First-principles data

formula  space group  theory  largest local moment [Bohr magnetons]  magnetic polarization J [T]  FM stabilisation energy against the most favourable competing order [meV per magnetic atom]
Ca5Y4Os3O18  Pc  DFT (r2SCAN)  1.36  0.00  -15.1